DFT results

With r2SCAN molecular dynamics, we obtain for the recoil ejection of HfCl from the surface of hydroxylated m-HfO₂(1̄11) (terminal OH: 2.3 nm⁻², bridging OH: 2.3 nm⁻²) plus 0.8 nm⁻² HCl (outward-normal kick to HfCl (6× Hf-O surface bonds, Hf at −2.41 Å relative to the highest atom), 1.31 nm² cell area, 0 K, one trajectory, 14.87 eV recoil, fragment comprising the kicked atoms and ligands that remained bound to them, less any that dissociated) (remark: may be off, as the trajectory didn't conserve energy well) a magnetic moment within the departing fragment's atomic spheres at 176.8 fs of 0.00 Bohr magnetons, a magnetic moment within the departing fragment's atomic spheres at 229.3 fs of 0.00 Bohr magnetons, a magnetic moment within the departing fragment's atomic spheres at 289.3 fs of 0.00 Bohr magnetons and a magnetic moment within the departing fragment's atomic spheres at 361.3 fs of 0.00 Bohr magnetons.